Calculated properties

Compound & System & Theory & Remark & Log10 of the forward rate constant in s⁻¹ (200 °C) & Log10 of the forward rate constant in s⁻¹ (300 °C) & Log10 of the forward rate constant in s⁻¹ (400 °C) & Log10 of the backward rate constant in s⁻¹ (300 °C, per site at unit coverages) \\
\hline
decomposition of adsorbed CH$_2$C(CH$_2$)CO to adsorbed CH$_2$CCH$_2$ and adsorbed CO on the Ru(0001) surface & - & harmonic transition-state theory on optB88-vdW//rev-vdW-DF2 & the same calculation in rev-vdW-DF2 missed its lab check on barriers & 9.8 & 10.5 & 11.0 & 3.8 \\
reaction Al(acac)(CH3)* → Al(acac)* + CH3* on Mo(111) & acac: acetylacetonate & harmonic transition-state theory on rev-vdW-DF2 & this method missed its lab check on barriers & 6.7 & 7.8 & 8.6 & 8.5 \\